Within rVV10, $\mathrm{Cd_{Bi}}$ (3-fold site) in laitakarite (Bi$_{4}$Se$_{3}$) (1/16 substitution) is found to have a substitution energy E$_{sub}$ of 0.8 eV.
Within GGA-PBEsol, $\mathrm{P_{S}}$ in tetragonal Yb$_{2}$MnS$_{4}$ (I4$_{1}$/amd) (1/16 substitution) is found to have a substitution energy E$_{sub}$ of 2.7 eV.
$\mathrm{Cl_{Se}}$ in monoclinic Ag$_{2}$HgSnS$_{2}$Se$_{2}$ (C2) (1/8 substitution) was studied in r²SCAN+rVV10 (remark: doubtful: it includes the strain energy of another functional's geometry), where its substitution energy E$_{sub}$ equals 0.0 eV.
$\mathrm{Te_{As}}$ in tetragonal B$_{4}$P$_{2}$AsSb (P$\bar{4}$m2) (1/8 substitution) was studied in r²SCAN+D3(BJ) (remark: doubtful), where its substitution energy E$_{sub}$ equals 2.6 eV.
$\mathrm{Sr_{Cs}}$ in tetragonal CsKPdH$_{4}$ (I$\bar{4}$m2) (1/4 substitution) was studied in rVV10, where its substitution energy E$_{sub}$ equals -0.9 eV.
Within PET-OMat-S+D3(BJ) (machine-learned potential), $\mathrm{Sc_{Y}}$ in a sheet of Y$_{2}$CI$_{2}$ (1/14 substitution) is found to have a substitution energy E$_{sub}$ of 0.3 eV.
$\mathrm{Ag_{Cu}}$ in wurtzstannite copper zinc germanium sulfide (1/8 substitution) was studied in SOGGA, where its substitution energy E$_{sub}$ equals 0.5 eV.
Al substituting for Ga (site 1 of 2) in ScInGaN3 (C2/m) (1 in 4) was studied in GGA-PBEsol, where its substitution energy E$_{sub}$ equals -2.0 eV.
Within HSE, $\mathrm{Ba_{Sr}}$ in tetragonal Sr$_{2}$CaInN (P4/mmm) (1/12 substitution) is found to have a substitution energy E$_{sub}$ of 0.3 eV.
Co substituting for Nb in Nb3Rh (Pm-3n) (1 in 24) was studied in HSE, where its substitution energy E$_{sub}$ equals 1.7 eV.
Within PET-OMat-S (machine-learned potential), $\mathrm{Hf_{Mo}}$ in gamma-molybdenum monocarbide (1/18 substitution) is found to have a substitution energy E$_{sub}$ of 0.1 eV.
Within HSE, Mg substituting for Ni in ZrNi2Si2 (I4/mmm) (1 in 10) is found to have a substitution energy E$_{sub}$ of 1.7 eV.